Simulation summary

C6H5ClN2O2 [Pc], at 1 GPa by revPBE0 -> theoretical band gap 2.9 eV
ZrMnGe [I4/mmm, No. 139] by r²SCAN -> energy of formation -0.7 eV/atom
Hg2BeTe3 [P-3m1, No. 164] by PET-OMat-S (machine-learned potential) (remark: without LO-TO splitting) -> top optical phonon 231 cm-1
Mg2HfAu2Ga2 [R-3m, No. 166] by vdW-DF-cx -> density of states within about 0.2 eV of the Fermi level 0.380 states/eV per atom
rock-salt MgS [Fm-3m] by GW (G₀W₀@PBE) -> theoretical smallest direct gap 5.180 eV
ordered CsBaP0.5As0.5 [P4mm, No. 99] by GGA-PBEsol -> hole mass (harmonic mean over directions) 0.965 m_e, shear modulus (Hill average) 5.11 GPa, Young's modulus (Hill average) 13.80 GPa, elastic constant C11 27.03 GPa, elastic constant C12 4.37 GPa
rock-salt cadmium(II) oxide, +1% biaxial strain parallel to (110) by GGA-PBEsol -> density of states within about 0.2 eV of the Fermi level 0.237 states/eV per atom, mean Fermi velocity 2.247 10⁵ m/s, energy relative to the unstrained cell 1.489 meV/atom, mean in-plane stress, positive in tension 1.958 GPa
CoCuIn [I4mm, No. 107], pressure: 8 GPa by r²SCAN -> lattice constant a 2.990 Å, lattice constant c 8.842 Å, density 9.970 g/cm³, mean distance to the nearest neighbour 2.512 Å
HgMnTe2 [P3m1, No. 156] by r²SCAN (remark: not the ground state) -> volume 34 Å³/atom
8H-ZnS [P63mc], +2.4% biaxial strain in the (11-20) plane, other dimensions held by HSE -> theoretical smallest direct gap 3.017 eV, energy relative to the unstrained cell 10.88 meV/atom, mean in-plane stress, positive in tension 3.802 GPa; vs observed: unstrained ZnS (8H, P63mc): band gap = 3.83 eV
CoNiAs [F-43m, No. 216] by r²SCAN -> longitudinal speed of sound in a polycrystal 5.505 km/s, transverse speed of sound in a polycrystal 2.467 km/s, elastic Debye temperature 353.3 K
Ba4SbBr5 [C2/m, No. 12] by SevenNet-l3i5 (machine-learned potential) -> bulk modulus 15 GPa